Computed values

r2SCAN meta-GGA gives CsBiF6 (R-3) an in-plane (ab) hole effective mass of 16 m_0 and an effective hole mass along the crystallographic c axis of 40 m_0. r2SCAN meta-GGA gives LiAcO2 (Cmcm) an effective hole mass along the crystallographic c axis of 0.78 m_0, a mh* (∥ a) of 1.3 m_0 and a hole effective mass along b of 1.5 m_0. r²SCAN+rVV10 gives NaLiGa2Se4 (I-4) an in-plane (ab) hole effective mass of 1.1 m_0 and an effective hole mass along the crystallographic c axis of 0.51 m_0. r²SCAN+U+rVV10 predicts that WBrCl3 (P-1) has a valence-band hole effective mass at an angle of 6° to c of 3.4 m_0 and an effective hole mass 26° away from the [111] direction of 12 m_0. r2SCAN meta-GGA gives GdSF (P4/nmm) an in-plane (ab) hole effective mass of 0.52 m_0 and an effective hole mass along the crystallographic c axis of 6.3 m_0. r2SCAN meta-GGA gives K2SrZn2H8 (R-3m) an in-plane (ab) hole effective mass of 1.6 m_0 and an effective hole mass along the crystallographic c axis of 3.6 m_0. r2SCAN meta-GGA gives Na3Ho2ErS6 (C2/m) a mh* (∥ a) of 0.72 m_0, a hole effective mass along b of 0.72 m_0 and a hole effective mass mh* normal to the (001) plane of 3.2 m_0. r2SCAN meta-GGA gives Cs2Be2O3 (P2_1/c) a mh* (∥ a) of 3.0 m_0. r²SCAN+U predicts that BaCo(CO3)2 (P-1) has a hole effective mass at 4° from the b axis of 2.8 m_0, an effective hole mass along a direction tilted 2° from the normal to the b–c plane of 5.3 m_0 and an effective mass of holes at 16° to the ab-plane normal of 29 m_0. r2SCAN meta-GGA predicts that Nd3CuSnS7 (P6_3) has an in-plane (ab) hole effective mass of 1.0 m_0 and an effective hole mass along the crystallographic c axis of 3.3 m_0. r²SCAN+rVV10 predicts that Gd4Se3S4 (C2/m) has a mh* along [10−1] of 0.40 m_0, a mh* along [101] of 0.98 m_0 and a hole effective mass along b of 4.0 m_0. r²SCAN+rVV10 predicts that Sr6Cu3P5 (P4_2mc) has an in-plane (ab) hole effective mass of 9.7 m_0 and an effective hole mass along the crystallographic c axis of 4.9 m_0. r2SCAN meta-GGA predicts that Ba2CaB6O12 (R-3) has an in-plane (ab) hole effective mass of 2.2 m_0 and an effective hole mass along the crystallographic c axis of 21 m_0. r2SCAN meta-GGA gives orthorhombic perovskite PrRhO3 a hole effective mass along b of 1.3 m_0, a mh* (∥ a) of 2.8 m_0 and an effective hole mass along the crystallographic c axis of 2.8 m_0. r2SCAN meta-GGA gives CaMnOSe (Pnma) an effective hole mass along the crystallographic c axis of 2.3 m_0, a mh* (∥ a) of 3.6 m_0 and a hole effective mass along b of 5.6 m_0. r²SCAN+rVV10 gives HfHTeCl (R3m) an in-plane (ab) hole effective mass of 0.72 m_0 and an effective hole mass along the crystallographic c axis of 2.1 m_0. r²SCAN+rVV10 predicts that C13H11NO4 (P-1) has a hole effective mass at 10° from the b axis of 6.7 m_0, an effective hole mass along a direction tilted 22° from the normal to the b–c plane of 24 m_0 and an effective hole mass 9° away from the [10−1] direction of 40 m_0. r²SCAN+rVV10 predicts that Zn2In2Se5 (R3m) has an in-plane (ab) hole effective mass of 0.54 m_0. r2SCAN meta-GGA predicts that NaCaAlF6 (P321) has an effective hole mass along the crystallographic c axis of 25 m_0. r²SCAN+rVV10 predicts that Bi2AlSe4Br (C2/m) has a hole effective mass along b of 0.53 m_0, an effective hole mass 6° away from the [101] direction of 0.56 m_0 and an effective hole mass 13° away from the [10−1] direction of 2.3 m_0. r2SCAN meta-GGA predicts that BaPdF5 (C2/c) has an effective hole mass along the crystallographic c axis of 0.22 m_0 and a hole effective mass along b of 38 m_0. r²SCAN+rVV10 gives RbYMnSe3 (Cmcm) a hole effective mass along b of 1.4 m_0, an effective hole mass along the crystallographic c axis of 4.7 m_0 and a mh* (∥ a) of 7.2 m_0. r²SCAN+rVV10 gives orthorhombic SiP2 (Pnma) a mh* (∥ a) of 0.76 m_0, a hole effective mass along b of 1.3 m_0 and an effective hole mass along the crystallographic c axis of 1.9 m_0. r²SCAN+rVV10 gives C4H4N4O2 (Pccn) a mh* (∥ a) of 3.0 m_0, a hole effective mass along b of 13 m_0 and an effective hole mass along the crystallographic c axis of 28 m_0. r²SCAN+rVV10 gives C12H10I3N2Sb (P-1) an effective mass of holes at 15° to the ab-plane normal of 3.7 m_0, an effective hole mass 18° away from the [1−10] direction of 5.9 m_0 and an effective hole mass 24° away from the [110] direction of 13 m_0. r2SCAN meta-GGA predicts that NaBaB5O9 (P2_1/c) has a hole effective mass along b of 19 m_0 and an effective hole mass 17° away from the [101] direction of 48 m_0. r²SCAN+rVV10 gives WMo3Te6Se2 (P-6m2) an in-plane (ab) hole effective mass of 0.80 m_0 and an effective hole mass along the crystallographic c axis of 49 m_0. r²SCAN+rVV10 gives CaAl2(CO3)2(OH)4·4H2O (P-1) a mh* (∥ a) of 3.4 m_0 and a hole effective mass at 4° from the b axis of 32 m_0. r2SCAN meta-GGA predicts that CaScAlSiO6 (C2) has a hole effective mass at 18° from the a axis of 9.3 m_0, a hole effective mass along b of 13 m_0 and an effective mass of holes at 18° to the ab-plane normal of 19 m_0. r2SCAN meta-GGA predicts that KNa2LiRh2O6 (C2/m) has a hole effective mass at 7° from the a axis of 2.0 m_0, a hole effective mass along b of 2.7 m_0 and an effective mass of holes at 7° to the ab-plane normal of 5.7 m_0. r2SCAN meta-GGA predicts that KLiNd2Mo4O16 (C2/c) has an effective hole mass along a direction tilted 6° from the normal to the b–c plane of 2.0 m_0, a valence-band hole effective mass at an angle of 6° to c of 5.2 m_0 and a hole effective mass along b of 32 m_0. r²SCAN+rVV10 gives MgTe (P6_3/m) an in-plane (ab) hole effective mass of 3.8 m_0 and an effective hole mass along the crystallographic c axis of 0.54 m_0.